DFT results

| Crystal | Symmetry | System | Theory | Result |
|---|---|---|---|---|
| VW2Si6 | Immm | at 12 GPa | r²SCAN | longest Si bond length in the first coordination shell 2.627 Å; volume strain ε$_{V}$ -4.852 % |
| Mn2Fe3Al4 | P-3m1 | at 4 GPa | r²SCAN | N(E) within ~0.2 eV of E$_{F}$ 0.446 states/eV per atom; spin polarization around the Fermi energy -17.17 %; maximum local spin moment 3.113 μ_B |
| LaMnPtGe2 | I-4m2 | -3% biaxial strain in the (001) plane, other dimensions held | mBEEF | N(E) within ~0.4 eV of E$_{F}$ 0.426 states/eV per atom; maximum local spin moment 3.791 μ_B |
| Ca2BiI | R-3m | P2/m order with 50% unlike pairs | HSE | calculated band gap 1.7 eV |